{"compound": "Ni2B", "space_group": "Pnma", "method": "HSE06", "remark": "doubtful: it includes the strain energy of another functional's geometry", "formation energy [eV/atom]": -0.19, "measured": "Ni2B (tetragonal, I4/mcm): formation enthalpy -63.8 kJ/mol (298 K)"}
{"compound": "ordered FeSi0.25Ge0.75", "space_group": "#229", "method": "LDA", "remark": "doubtful: it includes the strain energy of another functional's geometry", "formation energy [eV/atom]": -0.26}
{"compound": "Ag4In", "space_group": "#87", "method": "TPSS", "formation energy [eV/atom]": -0.05}
{"compound": "TiPo", "space_group": "#194", "method": "LDA", "formation energy [eV/atom]": -0.25}
{"compound": "Pb3GeSi4C4Sn4", "space_group": "C2", "method": "SevenNet-0 (machine-learned potential)", "remark": "doubtful: it relaxed to a cell whose proportions differ from the given one's by over 8%", "formation energy [eV/atom]": 0.56}
{"compound": "Sc4Cu3AgO8", "space_group": "#44", "method": "PBEsol", "formation energy [eV/atom]": -2.40}
{"compound": "Sc2Zr2O7", "space_group": "#12", "method": "rSCAN", "remark": "doubtful: it includes the strain energy of another functional's geometry", "formation energy [eV/atom]": -3.68}
{"compound": "ordered W0.5Mo0.5S2", "space_group": "#7", "method": "r²SCAN+D3(BJ)", "formation energy [eV/atom]": -1.02}
{"compound": "BiTeSe4", "space_group": "#2", "method": "HSE06+D3(BJ)", "remark": "doubtful: it includes the strain energy of another functional's geometry", "formation energy [eV/atom]": 0.02}
{"compound": "CdGa2Se2Te2", "space_group": "#1", "method": "HSE06", "formation energy [eV/atom]": -0.61}
{"compound": "Bi4Te4SeS", "space_group": "P2/m", "method": "rev-vdW-DF2", "formation energy [eV/atom]": -0.31}
{"compound": "CdSnSCl2", "space_group": "#63", "system": "2D sheet, thickness 1 layer", "method": "r²SCAN+rVV10", "formation energy [eV/atom]": -1.00}
{"compound": "SrSn2Te3", "space_group": "#71", "method": "BLYP", "remark": "doubtful: it includes the strain energy of another functional's geometry", "formation energy [eV/atom]": -0.74}
{"compound": "ZrNbV4Ir2", "space_group": "#6", "method": "r²SCAN", "formation energy [eV/atom]": -0.45}
{"compound": "CsAu2P", "space_group": "#63", "method": "GAM", "remark": "doubtful: it includes the strain energy of another functional's geometry", "formation energy [eV/atom]": -0.41}
{"compound": "Zn3Al3As2PS3", "space_group": "#8", "method": "PET-OMat-S (machine-learned potential)", "formation energy [eV/atom]": -0.68}
{"compound": "MnNi3", "space_group": "#139", "method": "PBEsol", "remark": "not the ground state", "formation energy [eV/atom]": -0.04}
{"compound": "ordered Cs0.75K0.25Au", "space_group": "#229", "method": "AM05", "formation energy [eV/atom]": -0.19}
{"compound": "Ir2Pd2CoNi3Si4", "space_group": "Fmm2", "method": "PBEsol", "formation energy [eV/atom]": -0.62}
{"compound": "Ba2TiSnO6", "space_group": "Fm-3m", "method": "PBEsol", "formation energy [eV/atom]": -2.77}
{"compound": "Ta10W", "space_group": "C2/m", "method": "PET-OMat-S (machine-learned potential)", "formation energy [eV/atom]": -0.01}
{"compound": "Ag4Cu", "space_group": "#166", "method": "HSE06", "remark": "doubtful: it includes the strain energy of another functional's geometry", "formation energy [eV/atom]": 0.05}
{"compound": "matlockite-type BaFI", "method": "SevenNet-0 (machine-learned potential)", "remark": "doubtful: it relaxed to a cell whose proportions differ from the given one's by over 8%", "formation energy [eV/atom]": -2.98}
{"compound": "Ag12AlSn3", "space_group": "#123", "method": "PBEsol", "formation energy [eV/atom]": -0.04}
{"compound": "Pd2PtSn2", "space_group": "#36", "method": "LDA", "remark": "doubtful: it includes the strain energy of another functional's geometry", "formation energy [eV/atom]": -0.44}
{"compound": "Cs4Pb2Cl4IBr3", "space_group": "#38", "method": "PBEsol", "formation energy [eV/atom]": -1.62}
{"compound": "Rb2CdSbH", "space_group": "#11", "method": "r²SCAN+SOC", "remark": "doubtful: it includes the strain energy of another functional's geometry", "formation energy [eV/atom]": -0.42}
{"compound": "BaAgSbSe3", "space_group": "P21/m", "method": "BLYP", "remark": "doubtful: it includes the strain energy of another functional's geometry", "formation energy [eV/atom]": -0.75}
{"compound": "Nb3CN2", "space_group": "P21", "method": "vdW-DF-cx", "remark": "doubtful: it includes the strain energy of another functional's geometry", "formation energy [eV/atom]": -1.26}
{"compound": "CsAg2Br2Cl", "space_group": "#40", "method": "PBEsol", "formation energy [eV/atom]": -0.94}
{"compound": "Zr2In", "space_group": "#194", "method": "r²SCAN", "formation energy [eV/atom]": -0.35}
{"compound": "HfW3C4", "space_group": "#12", "method": "MACE-MPA-0 (machine-learned potential)", "formation energy [eV/atom]": -0.15}